Simulation summary

1. AlI2 on the (111) surface of copper: RPBE//rev-vdW-DF2 (remark: the same calculation in rev-vdW-DF2 missed its lab check) formation energy, ΔE_form, using solid Al, HI gas and H2 gas as references -2.47 eV
2. CH2CCC on the (10-15) surface of ruthenium: RPBE//rev-vdW-DF2 (remark: the same calculation in rev-vdW-DF2 missed its lab check) formation energy with CH4(g) and H2(g) as reference states 5.25 eV